Computed values

According to transition-state theory on rev-vdW-DF2//r2SCAN+rVV10, the reaction O-H* + RuCp2 → O-Ru(C5H5)* + CpH (RuCp2 = bis(cyclopentadienyl)ruthenium) on methylated amorphous SiO₂ with 2.8 × 10¹⁴ Si-CH₃/cm² and 1.4 × 10¹⁴ OH/cm² (SiOCH model) (in-plane cell area 1.45 nm², pressure of the gas 10 Pa) (remark: this method missed its lab check on sticking probabilities; a lower path may exist; one patch of a glass that a learned potential made; the slab may have a lower form) has an Arrhenius activation energy referenced to the adsorbed state at 250 °C of 1.88 eV, a log10 of the rate constant from the adsorbed state in s⁻¹ at 250 °C of -5.9, a lg(k_rev/s⁻¹), T = 250 °C of 6.4 and a lg of the reactive collision probability at the surface at 250 °C of -18.3.